DFT results

- SbCl5 (space group P63/mmc): r2SCAN, on the structure from r2SCAN+D4, of the electrons alone refractive index in r2SCAN 1.691, birefringence in r2SCAN 0.088